DFT results

Q: What does r2SCAN on r2SCAN+rVV10 geometries give for a surface O atom (bonded to H and 2 Hf, and to Hf of the adsorbate; 0.5 Å below the adsorbate-free surface's top heavy atom) beside reacted HfI4 (split into HfI3 (on Hf and O) and I (on Hf)) on hydroxylated monoclinic HfO2(-111), with 2.3 terminal OH and 2.3 bridging OH per nm² (coverage 0.76 per nm²) (remark: other products may be lower)?
A: The Bader charge on O in the ground state is -1.35 e and the Bader charge of O with the core hole (hole charge included) is -0.87 e.

Q: What does GGA-PBEsol give for the band of the antisymmetric C-H stretch of CH3 bonded to Si (6 modes per cell) at the reacting site after the step O-H* + SiMe3Cl → O-SiMe3* + HCl on hydroxyl-terminated α-Al2O3(0001) (15.3 μ-OH/nm²) (1.4 nm² supercell) (remark: not checked against measurements; the product may have lower forms)?
A: The infrared intensity per cell for polarization perpendicular to the surface is 16 km/mol.